r2SCAN+rVV10 gives Cu3Ag3Cs2Ge8Si6S24 [P2] a shear modulus of 21 GPa and a Young modulus of 54 GPa.
G0W0 from r2SCAN predicts that rock-salt SrO [Fm-3m] has a bandgap calculated with G0W0 of 5.62 eV. When it is measured, the band gap is 5.7 eV.
r2SCAN meta-GGA predicts that LiMgRhF6 [P42nm] has a calculated band gap of 2.59 eV.
r2SCAN meta-GGA predicts that HfMgDy2O6 [P2_1/c] (remark: 4f moments left out) has a magnetic moment of 0.00 μB/atom.
r2SCAN+rVV10 predicts that SnPbCa2Se4 [Imm2] has a ρ of 5.54 g/cm³, an energy relative to competing phases of 25 meV atom⁻¹ and a crystal binding energy relative to isolated atoms of 4.16 eV per atom.
r2SCAN+rVV10 predicts that a ZnCdAgTe3(11-8) slab [C2/m] has an E_surf of 0.33 J m-2.
r2SCAN meta-GGA predicts that a CuRb3Si4(110) slab [Pmmn] has an E_surf of 0.27 J m-2.
r2SCAN meta-GGA gives TlRb2SbO3 [P2_13] a bulk modulus K of 23 GPa.